Within r2SCAN with a full core hole, an O atom (of a hydroxyl; neighbours Zn at 2.03 Å (which has 4 O), Zn at 2.09 Å (4 O), In at 2.15 Å (5 O); H at 0.980 Å; 0.98 Å from the defect) at interstitial H (charge +1; as a hydroxyl; nearest metals Zn at 2.4 Å, In at 2.5 Å, Zn at 2.8 Å, Zn at 2.9 Å and Ga at 3.2 Å) in amorphous InGaZnO4 of low density (4.75 g/cm³) (remark: such values missed their lab check; a learned potential made the glass; includes a lasting rearrangement of the glass) is found to have a shift in the O K-edge absorption threshold with respect to the same atom without the defect of 1.71 eV and a centre-of-gravity shift of the O K-edge absorption spectrum with respect to the same atom in the defect-free cell of 0.79 eV.
the vanadium–yttrium neutral-atom pair in isolation (b = 0 trajectory on the lowest electronic state found, as a function of relative translational energy) was studied in scalar-relativistic LDA (remark: not checked against measurements), where its r_min(E = 1 eV) equals 1.654 Å, its r_min(E = 3 eV) equals 1.582 Å, its r_min(E = 10 eV) equals 1.446 Å, its r_min(E = 30 eV) equals 1.264 Å, its r_min(E = 100 eV) equals 1.025 Å and its r_min(E = 300 eV) equals 0.802 Å.
Within r2SCAN on HSE06 geometries, substitutional tin on the hafnium site next to the oxygen vacancy (Sn_Hf–V_O) in baddeleyite-type HfO₂ (charge +1, spin 1/2, on the O site with 3 Hf at a mean 2.08 Å, about C1 symmetry, nucleus: Hf with 6 O at 2.01 to 2.21 Å, 3.38 Å from the atom with the most spin) (remark: this charge is never the stable one; the isotropic part lacks core polarization) is found to have a ¹⁷⁷Hf Fermi contact hyperfine interaction of 10.6 MHz and a ¹⁷⁷Hf anisotropic hyperfine parameter b (A∥ = a + 2b) of 1.39 MHz.
Within optB88-vdW//r2SCAN+rVV10, the reaction benzotriazole → C6H4N3* + H* (by N-H scission, opening one of the surface's Si-O bonds) on a-SiO₂ slab with 4.1 surface OH per nm² (surface cell area 1.45 nm²) (remark: not checked against measurements; one patch of a glass that a learned potential made; the slab has a lower form) is found to have a reaction energy with the products still adsorbed, referenced to the separated reactants of -0.62 eV.
Within transition-state theory on HSE06-D3(BJ)//r2SCAN+rVV10, the reaction N-SiH2(NEt2)* + N → N-SiH2(NEtCHMe)* + NH (hydrogen abstraction by a radical; following N-H* + SiH2(NEt2)2 → N-SiH2(NEt2)* + HNEt2; the grafted Si is bonded to one NH of the surface) on NH₂/NH-terminated β-Si₃N₄(0001) (6.0 and 6.0 nm⁻², respectively) (cell area 1.50 nm²) (remark: not checked against measurements) is found to have a log10 of the gas-surface reaction rate per available site (s⁻¹) at a reactant partial pressure of 1 Torr and 100 °C of 0.8, a log10 of the gas-surface reaction rate per available site (s⁻¹) at a reactant partial pressure of 1 Torr and 200 °C of 1.7, a log10 of the gas-surface reaction rate per available site (s⁻¹) at a reactant partial pressure of 1 Torr and 300 °C of 2.3 and a log10 of the gas-surface reaction rate per available site (s⁻¹) at a reactant partial pressure of 1 Torr and 400 °C of 2.8.
Within transition-state theory on r2SCAN+rVV10, the reaction O-H* + O-AlMe2* → (O)2AlMe* + CH4 (later ligand exchange; following O-H* + AlMe3 → O-AlMe2* + CH4; the grafted Al is bonded to one O and one OH of the surface) on hydroxylated α-Al₂O₃(0001) surface (15.3 bridging OH nm⁻²) (1.37 nm² supercell) (remark: this method missed its lab check on barriers) is found to have a log10 of k in 1/s for the activated step at a temperature of 100 °C of 4.5, a log10 of k in 1/s for the activated step at a temperature of 200 °C of 6.3, a log10 of k in 1/s for the activated step at a temperature of 300 °C of 7.5 and a log10 of k in 1/s for the activated step at a temperature of 400 °C of 8.3.
Within PBEsol, wurtzite AlN co-doped with Li (8.33% of cation sites) and Si (16.7% of cation sites) (fully relaxed, single Al₃₆Si₈Li₄N₄₈ SQS, single domain) (remark: not checked against measurements) is found to have a stiffness tensor element c11 of 353 GPa, a stiffness tensor element c12 of 123 GPa, a stiffness tensor element c13 of 97 GPa, a stiffness tensor element c33 of 340 GPa and a stiffness tensor element c44 of 105 GPa.
Within RPBE on rescaled rev-vdW-DF2 geometries, Mg in place of one Al atom 4.1 Å below the Al/Co-terminated CoAl(110) surface (remark: the same calculation in rev-vdW-DF2 missed its lab check on pure metals) is found to have an E_f(Mg_Al) with respect to solid Mg and Al of 1.48 eV.
Brittle cleavage along a (111) sheet of Sc solutes occupying Cu lattice sites in cubic Cu (space group Fm-3m) (scandium sheet concentration 4.52/nm², equivalent to 1 in every 4 primitive planar cells, neutral supercell, split at an interlayer distance of 2.06 Å) was studied in r2SCAN+rVV10 on r2SCAN geometries (remark: the same calculation in r2SCAN missed its lab check), where its relaxed ΔW_sep per Sc atom (bulk-to-surface E_seg, negative if embrittling) equals -0.96 eV and its relative change in relaxed cleavage energy compared with the pristine crystal equals -18.6 %.
an unsupported 8-cation-layer ZrO₂ (010) slab cleaved from the antipolar Pbca phase (clean slab, indexed to a 10.1 × 5.3 × 5.1 Å bulk cell) was studied in one-shot HSE06 on r2SCAN+rVV10 orbitals and geometries (remark: not checked against measurements; the k-mesh can miss a band edge), where its energy from the valence band maximum to the vacuum level (average of both surfaces) equals 8.92 eV, its electron affinity averaged over both surfaces equals 4.09 eV and its calculated band gap (counting any surface states) equals 4.83 eV.
the aqueous cleavage of the Si-O bond of Si(OSi(OH)3)2F-OSi(OH)3 (a cluster model of SiO2) by water (pure water, 3 explicit water molecules added, via the associative pathway) was studied in ωB97M-V/C-PCM//B3LYP-D4 (remark: this method missed its lab check), where its ΔG‡ of TS4 (Si–O bond scission) measured from the separated reactants at 25 °C equals 51.0 kJ mol⁻¹ and its Gibbs free energy of the product complex relative to the separated reactants at 25 °C equals 28.0 kJ mol⁻¹.
atomic sulfur adsorbed on suspended monolayer 2H-MoS₂ subjected to 2% equibiaxial tension was studied in rev-vdW-DF2 (remark: not checked against measurements), where its neutral formation energy referenced to α-S equals 1.01 eV, its formation energy in charge state 0 with the chemical potentials at the Mo-rich limit equals 2.33 eV and its formation energy in charge state 0 with the chemical potentials at the S-rich limit equals 1.01 eV.
the gas-phase dissociative electron attachment e⁻ + Zn(OH)2 → Zn(OH)⁻ + OH was studied in B2GP-PLYP-D3(BJ)//ωB97X-D3(BJ) (remark: not checked against measurements), where its Eth (thermochemical, 0 K) equals 2.68 eV.
Within r2SCAN+rVV10, a single Ir adatom at a B step (with a triangular microfacet) of Ru(0001) (remark: this method missed its lab check on metal adatoms; the slab's magnetism may be an artefact) is found to have a step-foot adsorption energy, E_ads = E(slab+atom) − E(slab) − E(atom) of -6.877 eV.
the gas-phase dissociative electron attachment e⁻ + SnCl4(PMe3) → SnCl4⁻ + PMe3 was studied in PBE0-D3(BJ)//ωB97X-D3(BJ) (remark: not checked against measurements), where its Eth (thermochemical, 0 K) equals -1.48 eV.
Zr6CuBi2 (space group P-62m) (r2SCAN structure) was studied in LAK + Boltzmann transport with a constant mean free path (remark: the same calculation in r2SCAN missed its lab check; so anisotropic that a polycrystal's value can lie far from the mean), where its ordinary RH at 295 K (H ∥ a, low-field limit, negative if electron-like) equals 1.20 ×10⁻¹⁰ m³/C, its ordinary weak-field Hall coefficient at 295 K with the field along the c axis (negative for electron-like carriers) equals 34.1 ×10⁻¹⁰ m³/C and its directional mean of the ordinary Hall coefficient for ωcτ ≪ 1 at 295 K (RH < 0 for electrons) equals 12.2 ×10⁻¹⁰ m³/C.
The oxygen vacancy next to hydrogen in an interstitial position (V_O–Hᵢ) in monoclinic ordered Hf₀.₅Zr₀.₅O₂ (space group Pc) (polar orthorhombic phase, Hf and Zr in alternate (001) planes, charge -2, spin 1/2, on the O site with 1 Hf and 2 Zr at a mean 2.11 Å, about C1 symmetry, nucleus: Hf with 7 O at 2.05 to 2.24 Å, 3.55 Å from the atom with the most spin) was studied in HSE06 (remark: hardly checked against measurements for such a metal; the isotropic part lacks core polarization), where its principal component of A(¹⁷⁷Hf) with the smallest absolute value equals 9.83 MHz, its ¹⁷⁷Hf principal hyperfine coupling constant (middle by magnitude) equals 10.2 MHz and its largest-magnitude principal value of the ¹⁷⁷Hf hyperfine tensor equals 10.6 MHz.
Within rev-vdW-DF2, Hf(N(CH3)2)2Cp adsorbed on Si-terminated HfSi(210) (axes b < c < a) is found to have a largest C-C bond length inside the adsorbate of 1.42 Å.
Within harmonic transition-state theory on optB88-vdW//rev-vdW-DF2, the reaction Nb(cyclo[CCHCHCHCH])(Cp)* → Nb(Cp)* + cyclo[CCHCHCHCH]* on Si-terminated NbSi2(10-12) (remark: the same calculation in rev-vdW-DF2 missed its lab check on barriers; the barrier may be far too high, as the path may not begin at the reactant's lowest pose) is found to have a log₁₀ of the forward rate constant kf (s⁻¹) at 200 °C of 6.2, a log₁₀ of the forward rate constant kf (s⁻¹) at 300 °C of 7.5 and a log₁₀ of the forward rate constant kf (s⁻¹) at 400 °C of 8.5.
Within HSE06 ΔSCF on r2SCAN geometries, an In atom (neighbours O at 2.04, 2.10, 2.12 and 2.23 Å; H at 1.77 Å; nearest metal Zn at 2.99 Å; 1.77 Å from the defect) at an O vacancy holding one H (charge +1; as H on metal; the missing O was bonded to 4 In; nearest metals In at 2.0 Å, In at 2.3 Å, In at 2.4 Å, In at 2.4 Å and In at 3.4 Å) in amorphous phase of In-Ga-Zn-O with 3:1:2 cation stoichiometry (remark: not checked against measurements; a learned potential made the glass; the structure isn't a minimum in HSE06; includes a lasting rearrangement of the glass; without the cell's charged background, about 0.2 eV higher per unit of positive charge) is found to have an indium 3d core-level binding energy minus its mean value in the film without defects of 0.12 eV.
Within RPBE, Ru on Pd(100) in pseudomorphic registry (remark: the same calculation in r2SCAN+rVV10 missed its lab check on wetting; the program warned about an electronic state; the slab's magnetism may be an artefact) is found to have an energy cost per film atom of growing monolayer 1 from strain-free bulk metal (negative when wetting is favoured) of 1.18 eV, a ΔE per atom for adding monolayer 2 from unstrained bulk metal of -0.25 eV, a ΔE per atom for adding monolayer 3 from unstrained bulk metal of 0.42 eV, a difference in surface energy between the 1 ML-covered and clean substrate, film atoms referenced to the bulk metal of 2.38 J/m² and a binding energy per atom of the first monolayer relative to free atoms (positive = bound) of 4.80 eV.
the gas-phase abstraction Ru(C2H5)Cp(CO)2 + H → Ru(CH3CH)Cp(CO)2 + H2 was studied in transition-state theory with Eckart tunneling on ωB97M-V//ωB97X-D3(BJ) (remark: not checked against measurements), where its decadic logarithm of the reaction rate constant in cm³ per molecule per second at 100 °C in the high-pressure limit equals -12.9, its decadic logarithm of the reaction rate constant in cm³ per molecule per second at 200 °C in the high-pressure limit equals -12.5, its decadic logarithm of the reaction rate constant in cm³ per molecule per second at 300 °C in the high-pressure limit equals -12.2 and its decadic logarithm of the reaction rate constant in cm³ per molecule per second at 400 °C in the high-pressure limit equals -11.9.
Within r2SCAN + one-dimensional multiphonon theory with HSE06 coupling, carbon in an interstitial position (Cᵢ) in zinc-blende Si₀.₅Ge₀.₅ (ordered alloy, total magnetic moment 1 μB for q = +1 and 0 μB for q = 0) (remark: other routes probably dominate; such values missed their lab check badly, and real capture can be far faster) is found to have a direct multiphonon electron capture cross-section at room temperature, charge state +1 of 1e-22 cm².
An O atom (neighbours Ga at 1.86 Å (which has 4 O), Zn at 1.89 Å (5 O), Ga at 1.92 Å (3 O), Zn at 2.41 Å (5 O); 2.72 Å from the defect) at an O vacancy (charge +1; the missing O was bonded to 2 Ga and 1 Zn; nearest metals Ga at 1.6 Å, Zn at 2.6 Å, Ga at 2.7 Å, Ga at 2.9 Å and Ga at 3.1 Å) in amorphous phase of In-Ga-Zn-O with 1:2:1 cation stoichiometry was studied in HSE06 on r2SCAN geometries (remark: not checked against measurements; a learned potential made the glass; this form is never the stable one in HSE06), where its isotropic hyperfine interaction constant of the ¹⁷O nucleus equals -76.5 MHz, its smallest-magnitude principal component of the oxygen-17 hyperfine interaction equals -65.3 MHz, its ¹⁷O hyperfine coupling Ayy (intermediate-magnitude principal value) equals -65.7 MHz and its largest-magnitude principal component of the oxygen-17 hyperfine interaction equals -98.5 MHz.